Computed values

tetragonal Tl$_4$OsO$_5$ (I4, #79); HSE06 with spin-orbit coupling; excess of the least direct gap over the band gap with spin-orbit coupling in HSE06: 0.10 eV; valley splitting of the valence edge in HSE06: 108 meV; share of Rashba's pattern in the conduction edge's spins in HSE06: 43 %
triclinic Pb$_2$SnC$_6$N$_3$H$_{24}$I$_7$Br$_2$ (P1, #1); HSE06 with spin-orbit coupling; excess of the least direct gap over the band gap with spin-orbit coupling in HSE06: 0.01 eV